Computed values

With detailed balance with unit sticking on optB88-vdW//rev-vdW-DF2, we obtain for WCl4 on W(110) (remark: the same calculation in rev-vdW-DF2 missed its lab check on binding energies) a log10 k_des(200 °C) in s⁻¹ of -36.9, a log10 k_des(300 °C) in s⁻¹ of -27.3 and a log10 k_des(400 °C) in s⁻¹ of -20.5.

With LAK on r2SCAN geometries, we obtain for a Ga atom (bonded to 4 O; 3.96 Å from the defect) at interstitial H (charge -1; as H on metal; nearest metals In at 1.7 Å, Zn at 3.0 Å, Ga at 3.2 Å, Zn at 3.4 Å and Zn at 3.5 Å) in InGaZnO4 (amorphous, quench rate = 270 K/ps) (remark: such values missed their lab check; a learned potential made the glass; usually not the lowest form at this charge) a ⁷¹Ga NMR quadrupolar coupling parameter C_Q of 13.6 MHz.

With B3LYP-D4/C-PCM, we obtain for the third intermediate in the aqueous cleavage of the Si-N bond of SiF3-N(SiH3)2 (a cluster model of silicon nitride) by HF2⁻ (3 further explicit waters, etchant at 1 mol/L, associative path; at this point: adduct) a d(Si–N) for the bond to the leaving group of 1.999 angstrom.

Calculations on the gas-phase dissociation Ta(SiMe3)Cl4 → TaCl4 + SiMe3 with r2SCAN-D4//ωB97X-D3(BJ) (remark: not checked against measurements) yield a bond dissociation energy D_0 of 1.99 eV.

Calculations on an isolated pair of neutral Zn and Cs atoms (lowest electronic state found, spin-unrestricted) with scalar-relativistic r2SCAN yield a net number of unpaired electrons at 3.5 Å of 1 and a net number of unpaired electrons at 3.75 Å of 1.

With DFT (LDA), we obtain for a 5-layer stack of WSe2 in AbA CaC AbA BcB CbC stacking (sites lettered from the bottom, anions in capitals) (remark: not checked against measurements) an atom-averaged electrostatic potential of layer 2 minus that of layer 1 (counting from the bottom) of 75.8 mV, an atom-averaged electrostatic potential of layer 3 minus that of layer 2 (counting from the bottom) of -63.5 mV, an atom-averaged electrostatic potential of layer 4 minus that of layer 3 (counting from the bottom) of -64.0 mV and an atom-averaged electrostatic potential of layer 5 minus that of layer 4 (counting from the bottom) of -14.4 mV.

With HSE06 on r2SCAN geometries, we obtain for an In atom (bonded to 6 O; 3.56 Å from the defect) at interstitial H (charge -1; as a hydroxyl; nearest metals In at 2.7 Å, In at 2.8 Å, In at 2.8 Å, In at 2.8 Å and In at 2.9 Å) in amorphous In-Zn-O with In:Zn = 5:1 (remark: such values missed their lab check, which had only other elements; a learned potential made the glass; metals trap two of the electrons, and in HSE06 such forms are almost never as stable as charge +1; includes a lasting rearrangement of the glass) a C_Q(¹¹⁵In) of 283 MHz.

Calculations on an O atom (bonded to 4 Ga; to 3 Ga without the defect; 3.53 Å from the defect) at an O vacancy (charge +2; the missing O was bonded to 3 Ga; nearest metals Ga at 2.6 Å, Ga at 2.8 Å, Ga at 2.8 Å, Ga at 3.0 Å and Ga at 3.2 Å) in amorphous Ga2O3 with DFT-r2SCAN (remark: not checked against measurements; a learned potential made the glass; without the cell's charged background, about 0.2 eV higher per unit of positive charge; with the core hole its sign may differ) yield an initial-state O 1s core-level shift (CLS) from the mean O binding energy in the defect-free film of -0.13 eV and an initial-state oxygen 1s core-electron binding energy minus that of the same atom without the defect of 0.12 eV.

With DFT-r2SCAN, we obtain for a free-standing 1.11 nm thick (0001) film of hexagonal MoP (P-6m2) (7-atomic-layer slab, Mo termination on both surfaces, ordered H overlayer adsorbed on the upper one at a coverage of 5.5 atoms/nm², 300 K, current ∥ [11-20]) (remark: not checked against measurements) a width-normalized ballistic conductance at ΔE_F = -0.2 eV of 8.88 G₀/nm, a width-normalized ballistic conductance at ΔE_F = -0.1 eV of 8.34 G₀/nm, a width-normalized ballistic conductance at ΔE_F = +0.1 eV of 7.59 G₀/nm and a width-normalized ballistic conductance at ΔE_F = +0.2 eV of 7.22 G₀/nm.

Calculations on one He atom on free-standing monolayer 1H-MoS2 with two neighbouring S vacancies in the upper face (at the transition state for passing through) with HSE06-D3(BJ) on r2SCAN+rVV10 geometries yield a size of the largest atomic moment that opposes the main one (in its PAW sphere) of 0.80 μB, a size of the largest atomic moment (in its PAW sphere) of 0.80 μB and a computed Γ-point band gap (79-atom sheet supercell) of 1.32 eV.

Calculations on O-precovered Ru(10-15) (8.9 O per nm²) with adsorbed O2 (slab area 1.35 × 10⁻¹⁴ cm² per cell) with RPBE//rev-vdW-DF2 (remark: the same calculation in rev-vdW-DF2 missed its lab check on clean surfaces; the layer rearranges into a higher form than its reference, and a lower one may exist; the search may have missed a lower arrangement of the layer) yield an adsorption energy E_ads (negative = bound) of -0.70 eV.

Calculations on the gas-phase dissociative electron attachment e⁻ + Sb(OMe) → Sb + OCH3⁻ with r2SCAN-D4//ωB97X-D3(BJ) (remark: not checked against measurements) yield a thermochemical threshold at 0 K of 1.00 eV.